r2SCAN+rVV10 predicts that the reaction Si-N + H2O → Si-OH + H-N of one molecule with one Si-N bond in a-SiCN:H with 21 at.% H (modeled as Si46N32C26H28) (initial state with the molecule next to one typical site: 1.79 Å bond, target Si with 4 N neighbors, leaving N with 3 Si neighbors, angles to the bond 115° and 124°) (remark: the glass is a bond-switching model; other bonds change too) has a Bader charge on the attacked Si atom of 3.01 e, a partial charge (Bader) on the leaving N of -2.28 e, a Bader charge q of the O from the incoming molecule of -1.37 e and an atoms-in-molecules (AIM) net charge of the transferred hydrogen of 0.63 e.
r2SCAN+rVV10 gives the reaction Si-O + H2 → Si-H + H-O of one molecule with one Si-O bond in amorphous SiO2 containing one OH for every six silicon atoms (simulated as Si36O75H6) (at one typical 1.62 Å bond of the attacked SiO4 unit, leaving O shared by 2 Si with a bond angle of 131°, product-state values) (remark: the glass is a bond-switching model) a Bader charge on the attacked Si atom of 3.12 e, a partial charge (Bader) on the leaving O of -1.50 e, an AIM charge on the attacking hydrogen atom from the reactant molecule of -0.65 e and an atoms-in-molecules (AIM) net charge of the transferred hydrogen of 0.68 e.
r2SCAN+rVV10 gives the reaction Si-O + HBr → Si-Br + H-O of one molecule with one Si-O bond in phosphosilicate glass (P/Si molar ratio 0.125, simulated as Si32P4O74) (initial state with the molecule next to one 1.63 Å bond chosen for a low-lying TS, where the attacked Si has 4 O neighbors and the leaving O has 2 Si, at 127° to that bond) (remark: the glass is a bond-switching model) a Bader charge on the attacked Si atom of 3.27 e, a partial charge (Bader) on the leaving O of -1.63 e, a Bader charge q of the Br from the incoming molecule of -0.18 e and an atoms-in-molecules (AIM) net charge of the transferred hydrogen of 0.19 e.
r2SCAN+rVV10 gives the reaction Si-C + H2 → Si-H + H-C of one molecule with one Si-C bond in amorphous SiOCN (hydrogen content 11 at.%, cell composition Si40O40N18C10H14) (at one 1.98 Å bond picked for a low product, with the attacked Si bonded to 3 O and 1 C, and the leaving C to 2 H and 2 Si at angles of 101°, 102° and 140° to the bond, at the transition state) (remark: the glass is a bond-switching model; other bonds change too) a Bader charge on the attacked Si atom of 3.13 e, a partial charge (Bader) on the leaving C of -1.15 e, an AIM charge on the attacking hydrogen atom from the reactant molecule of -0.39 e and an atoms-in-molecules (AIM) net charge of the transferred hydrogen of 0.07 e.
r2SCAN+rVV10 predicts that the reaction Si-C + H2O → Si-OH + H-C of one molecule with one Si-C bond in a-SiOC (9 at.% C, H-free, Si42C10O64 supercell) (at one 1.98 Å bond picked for a low product, with the attacked Si bonded to 3 O and 1 C, and the leaving C to 4 Si at angles of 108°, 108° and 120° to the bond, before the molecule comes) (remark: the glass is a bond-switching model) has a Bader charge on the attacked Si atom of 3.09 e and a partial charge (Bader) on the leaving C of -2.77 e.
r2SCAN+rVV10 gives the reaction Si-O + NH3 → Si-NH2 + H-O of one molecule with one Si-O bond in SiO2 with an amorphous structure (at one typical 1.63 Å bond of the attacked SiO4 unit, leaving O shared by 2 Si with a bond angle of 125°, product-state values) (remark: a learned potential made the glass; other bonds change too) a Bader charge on the attacked Si atom of 3.23 e, a partial charge (Bader) on the leaving O of -1.44 e, a Bader charge q of the N from the incoming molecule of -1.66 e and an atoms-in-molecules (AIM) net charge of the transferred hydrogen of 0.63 e.
r2SCAN+rVV10 predicts that the reaction Si-O + HF → Si-F + H-O of one molecule with one Si-O bond in amorphous carbon-doped silicon oxide (SiCOH) with a methyl/Si molar ratio of unity (represented by Si22C22O33H66) (product of attack on Si bonded to 3 O and 1 C at one representative 1.62 Å bond, displacing O bonded to 2 Si at 150° to that bond) (remark: the glass is a bond-switching model) has a Bader charge on the attacked Si atom of 3.16 e, a partial charge (Bader) on the leaving O of -1.49 e, a Bader charge q of the F from the incoming molecule of -0.86 e and an atoms-in-molecules (AIM) net charge of the transferred hydrogen of 0.67 e.
r2SCAN+rVV10 predicts that the reaction Si-C + HF → Si-F + H-C of one molecule with one Si-C bond in a-SiC:H with 42 at.% H (modeled as Si40C44H60) (at one 1.9 Å bond picked for a low transition state, with the attacked Si bonded to 4 C, and the leaving C to 4 Si at angles of 84°, 104° and 136° to the bond, in the product) (remark: the glass is a bond-switching model) has a Bader charge on the attacked Si atom of 2.89 e, a partial charge (Bader) on the leaving C of -2.08 e, a Bader charge q of the F from the incoming molecule of -0.88 e and an atoms-in-molecules (AIM) net charge of the transferred hydrogen of 0.02 e.
r2SCAN+rVV10 predicts that the reaction Si-H + H2S → Si-SH + H2 of one molecule with one Si-H bond in SiN:H (amorphous, H content 20 at.%, model Si44N62H26) (at one 1.48 Å bond picked for a low transition state, with the attacked Si bonded to 1 H and 3 N, and the leaving H to 1 Si, with the molecule beside it, before it reacts) (remark: the glass is a bond-switching model) has a Bader charge on the attacked Si atom of 2.99 e, a partial charge (Bader) on the leaving H of -0.68 e, a Bader charge q of the S from the incoming molecule of -0.09 e and an atoms-in-molecules (AIM) net charge of the transferred hydrogen of 0.01 e.
r2SCAN+rVV10 gives the reaction Si-H + H2O → Si-OH + H2 of one molecule with one Si-H bond in hydrogenated amorphous silicon carbonitride (SiCN:H) with 39% H (modelled as Si36N22C28H54) (at one 1.49 Å bond picked as typical, with the attacked Si bonded to 1 H, 1 N and 2 C, and the leaving H to 1 Si, before the molecule comes) (remark: the glass is a bond-switching model) a Bader charge on the attacked Si atom of 2.80 e and a partial charge (Bader) on the leaving H of -0.67 e.
r2SCAN+rVV10 gives the reaction Si-O + HF → Si-F + H-O of one molecule with one Si-O bond in Hf2Si2O5N2 with an amorphous structure (state: product, site: one bond picked for low ETS, r = 1.62 Å, attacked Si coordination: 3 O + 1 N, leaving O coordination: 2 Si at 132° to the bond) (remark: a learned potential made the glass; other bonds change too; the molecule splits at another bond first; the attacked bond doesn't fully break) a Bader charge on the attacked Si atom of 3.22 e, a partial charge (Bader) on the leaving O of -1.53 e, a Bader charge q of the F from the incoming molecule of -0.86 e and an atoms-in-molecules (AIM) net charge of the transferred hydrogen of 0.67 e.
r2SCAN+rVV10 gives the reaction Si-O + H2O → Si-OH + H-O of one molecule with one Si-O bond in Na2Si2O5 with an amorphous structure (at one 1.63 Å bond picked as typical, with the attacked Si bonded to 4 O, and the leaving O to 2 Si and 1 Na at angles of 117° and 122° to the bond, in the product) (remark: a learned potential made the glass; other bonds change too) a Bader charge on the attacked Si atom of 3.28 e, a partial charge (Bader) on the leaving O of -1.56 e, a Bader charge q of the O from the incoming molecule of -1.42 e and an atoms-in-molecules (AIM) net charge of the transferred hydrogen of 0.68 e.
r2SCAN+rVV10 predicts that the reaction Si-O + HCl → Si-Cl + H-O of one molecule with one Si-O bond in amorphous Si2N2O (at one 1.63 Å bond picked as typical, with the attacked Si bonded to 2 O and 2 N, and the leaving O to 2 Si at an angle of 135° to the bond, before the molecule comes) (remark: a learned potential made the glass) has a Bader charge on the attacked Si atom of 3.20 e and a partial charge (Bader) on the leaving O of -1.64 e.
r2SCAN+rVV10 predicts that the reaction Si-O + HBr → Si-Br + H-O of one molecule with one Si-O bond in organosilicate glass (SiCOH) with two methyl groups to three Si (modelled as Si27C18O45H54) (at one 1.63 Å bond picked for a low transition state, with the attacked Si bonded to 3 O and 1 C, and the leaving O to 2 Si at an angle of 140° to the bond, in the product) (remark: the glass is a bond-switching model) has a Bader charge on the attacked Si atom of 3.02 e, a partial charge (Bader) on the leaving O of -1.46 e, a Bader charge q of the Br from the incoming molecule of -0.71 e and an atoms-in-molecules (AIM) net charge of the transferred hydrogen of 0.64 e.
r2SCAN+rVV10 predicts that the reaction Si-C + H2O → Si-OH + H-C of one molecule with one Si-C bond in amorphous SiBCN with 8% H (modelled as Si28B24N54C8H10) (at one 1.81 Å bond picked as typical, with the attacked Si bonded to 2 N and 2 C, and the leaving C to 2 B and 2 Si at angles of 81°, 104° and 132° to the bond, before the molecule comes) (remark: the glass is a bond-switching model) has a Bader charge on the attacked Si atom of 2.94 e and a partial charge (Bader) on the leaving C of -2.72 e.
r2SCAN+rVV10 predicts that the reaction Si-O + NH3 → Si-NH2 + H-O of one molecule with one Si-O bond in borophosphosilicate glass (BPSG) with 3 B and 2 P atoms per 14 Si atoms (Si28B6P4O75 cell) (before the reactant molecule is introduced, at a 1.64 Å bond chosen as representative, target Si bound to 4 O, leaving-group O shared by 2 Si with a bridging angle of 128°) (remark: the glass is a bond-switching model) has a Bader charge on the attacked Si atom of 3.28 e and a partial charge (Bader) on the leaving O of -1.63 e.